B3P2As (Pmm2, orthorhombic), external pressure of 16 GPa by SCAN0 → calculated minimum direct band gap 2.670 eV
rock-salt GaTe (Fm-3m, cubic) by DFT-LDA → electronic DOS in a window of about ±0.2 eV centered on the Fermi energy 0.367 states/eV per atom, Fermi velocity averaged over the Fermi surface 12.31 10⁵ m/s
Si4H8N2S2 (C2/c), -1% biaxial strain in the (100) plane by DFT-LDA → calculated minimum direct band gap 3.339 eV
Cu2HgSiSeS2Te (Cm, monoclinic) by PET-OMAD-S (machine-learned potential) → K_0 65 GPa
TiMo2S2Se4 (P3m1, trigonal), external pressure of 0.5 GPa by rVV10 → C44 18.12 GPa, Poisson's ratio ν_H in the Hill approximation 0.245
VAu (P4/mmm, tetragonal) by rSCAN → electronic DOS in a window of about ±0.2 eV centered on the Fermi energy 1.234 states/eV per atom, Fermi velocity averaged over the Fermi surface 3.488 10⁵ m/s
Mo2As3 (C2/m, monoclinic), ε = +2% along [001], all other strain components zero by r²SCAN → electronic DOS in a window of about ±0.2 eV centered on the Fermi energy 0.381 states/eV per atom, energy relative to the unstrained structure 5.315 meV atom⁻¹, tension-positive uniaxial stress 4.806 GPa
MgTe (P42/mnm), +1% uniaxial strain along [100], other dimensions held by r²SCAN → E_onset (α = 10 μm⁻¹) 3.872 eV, optical reflectance for 589 nm light 16.84 %, real refractive index (589 nm) 2.392, optical constant k at λ = 589 nm 0.000, real refractive index (193 nm) 1.758, optical constant k at λ = 193 nm 2.207
IrRhPb4 (P4/mmm, tetragonal) by DFT-LDA → calculated energy gap 0.00 eV
Fe6GaAl (P4/mmm) by SevenNet-0 (machine-learned potential) → K_0 187 GPa
β-GaS (P63/mmc), +1.5% uniaxial strain along [11-20] by r2SCAN+D3(BJ) → hole effective mass (harmonic mean over directions) 0.474 m0, energy relative to the unstrained structure 1.618 meV atom⁻¹, tension-positive uniaxial stress 1.700 GPa
Rb2I3BrF2 (Amm2, orthorhombic), ordered Amm2 structure with 0% unlike-atom pairs by SOGGA → electron effective mass m* 0.36 m0